First-principles data

According to ωB97X-D3(BJ), gaseous SeH(NHtBu)⁺ (doublet, cation of: (tert-butylamido)hydridoselenium) (remark: the ion is at best metastable) has a Hirshfeld charge on the Se atom of 0.43 e, a Hirshfeld charge on the lone H on the central Se of 0.10 e, a Hirshfeld charge on the tert-butylamido ligand of 0.46 e, a Hirshfeld spin population on the Se atom of 0.46, a Hirshfeld spin population on the lone H on the central Se of 0.01 and a Hirshfeld spin population on the tert-butylamido ligand of 0.53.